DFT results

According to DFT-r2SCAN, Ta3Fe8Ga (space group #156) has a shortest Fe–Fe bond length of 2.37 Å, a first-neighbor distance r(Fe–Ga) of 2.77 Å and a first-neighbor distance r(Ta–Fe) of 2.78 Å.
At the DFT-r2SCAN level, Eu2Ge (space group #62) shows a first-neighbor distance r(Eu–Ge) of 3.06 Å.